Calculated properties

- Ba₂BiNbO₆ [R3̄]: r2SCAN meta-GGA D_calc 7.08 g cm⁻³, signed distance to the hull of all other phases (positive above) 22 meV atom⁻¹, cohesive energy 5.68 eV/atom